* AlGa2Pd4Sc(10-10) surface (R-3m), thickness t = 5.1 Å: HSE12 (remark: doubtful: it includes the strain energy of another functional's geometry) specific surface energy 1.32 J/m^2
* Li2H6S3O (Cm): rev-vdW-DF2 (remark: doubtful) hole eff. mass (directional harmonic avg.) 2.017 m_e
* Au8GeIn2(001) surface (Immm), thickness t = 5.9 Å: PBEsol workfunction 4.69 eV
* GaMgSc (P31m): SCAN D(E) averaged from about 0.4 eV below to about 0.4 eV above EF 0.400 states/eV per atom
* Al4Fe2Sc (I4/mmm), substitutional Ge on the Al site (Ge_Al), site fraction 1/16: PBEsol+DMFT largest long-lived d-shell local moment in the paramagnetic state 1.262 μ_B, max. instantaneous d moment 2.062 μ_B
* PtSe (P42/m), neutral Se-on-Pt antisite (site 1 of 3), 32-atom cell, Se-rich: LAK (remark: doubtful: it includes the strain energy of another functional's geometry) E_form 1.22 eV
* FePt3Ni3 (R3m), (11-20) surface, 5.3 Å film: PBEsol+DMFT largest long-lived d-shell local moment in the paramagnetic state 2.891 μ_B, max. instantaneous d moment 3.014 μ_B
* orthorhombic platinum silicide, substitutional Sc on the Pt site (Sc_Pt), site fraction 1/16: PBEsol D(E) averaged from about 0.4 eV below to about 0.4 eV above EF 0.292 states/eV per atom
* RhCoZnAl (F-43m), (110) surface, 8.2 Å film: HSE12s theoretical band-gap energy 0.00 eV
* Cu2RhZn5 (C2/m), neutral Zn on the Rh site (Zn_Rh), 32 atoms/cell: HSE12 D(E) averaged from about 0.4 eV below to about 0.4 eV above EF 0.221 states/eV per atom
* Ba5Mg4Ga (P4/mmm): PET-OMAD-S (machine-learned potential) bulk modulus B 18 GPa
* Cs2ZnF5 (P4/mmm), neutral H interstitial, 32-atom cell: v2-sregTM (remark: doubtful: the average over energy may be far from the value at the Fermi level itself, and can even change the other way) D(E) averaged from about 0.4 eV below to about 0.4 eV above EF 0.491 states/eV per atom
* CrH6Rb3 (Fm-3m), neutral Rb vacancy (V_Rb) (6-fold site), 40 atoms/cell: DD-r2SCANH theoretical energy gap between occupied and unoccupied states 2.416 eV, net spin magnetization integrated over the cell 11 μ_B, max. atomic spin moment ms 3.122 μ_B
* TiS2 (I41/amd), Sc substituting for Ti, 1 in 8: PBEsol theoretical energy gap between occupied and unoccupied states 0.000 eV
* AlN6Sc4Y (Pm), neutral Y on the Sc site (Y_Sc) (site 1 of 4), 24-atom cell, chemical potentials of the pure elements: HSE06 (remark: doubtful: it includes the strain energy of another functional's geometry) E_form 1.26 eV
* InSe3Y (P2_1/m): r2SCAN average volume per atom 31.0 Å³/atom
* F6NiSn2 (P-3), 2D form, 2L: r2SCAN+rVV10 (remark: doubtful) hole eff. mass (directional harmonic avg.) 3.656 m_e
* PdRuZr2(110) surface (P4/mmm), thickness t = 6.8 Å: HSE06 theoretical band-gap energy 0.00 eV
* Na4NpO5 (I4/m), neutral Np on the Na site (Np_Na), 30 atoms/cell: HSE06 net spin magnetization integrated over the cell 9 μ_B
* BiF5Ni (C2/c), substitutional Fe on the Ni site (Fe_Ni), site fraction 1/4: r2SCAN (remark: not the ground state) theoretical largest energy gap near the Fermi level 1.947 eV, theoretical energy gap between occupied and unoccupied states 0.224 eV
* SSeSn, substitutional Bi on the S site (Bi_S) in a sheet, site fraction 1/12: HSE12 (remark: doubtful) ionization energy 6.37 eV
* NbVFe2 (P4/mmm): r2SCAN (remark: doubtful) D(E) averaged from about 0.2 eV below to about 0.2 eV above EF 0.723 states/eV per atom, Fermi velocity averaged over the Fermi surface 3.409 10⁵ m/s, spin polarization P close to the Fermi level -18.09 %, max. atomic spin moment ms 1.460 μ_B
* ScZr2Zn5 (I4/mmm), (100) surface, 6.6 Å film: LDA workfunction 3.68 eV
* Zn2PAt (I-42d), (110) surface, 6.3 Å film: PBEsol specific surface energy 0.42 J/m^2